Ba$_{3}$FeN$_{3}$ (space group P6$_{3}$/m); r²SCAN; volume 22.6 Å³/atom
K$_{2}$LiScH$_{6}$ (space group Fm$\bar{3}$m); r²SCAN; volume 13.9 Å³/atom
LiSiB (space group F$\bar{4}$3m); HSE; computed least direct gap 3.16 eV; density 2.47 g/cm³
CsReF8 (space group P422); GGA-PBE; net magnetic moment 0.00 μB/atom
WFe$_{4}$Al$_{3}$ (space group I4/mmm); r²SCAN; formation energy -0.14 eV/atom
Li$_{2}$PtS$_{2}$ (space group Immm); r²SCAN; electronic permittivity by r2SCAN 6.40
RuPS (space group P2$_{1}$/c); r²SCAN; energy above competing phases -80 meV/atom
MnCrWO$_{6}$ (space group C2); r2SCAN+U; density 6.84 g/cm³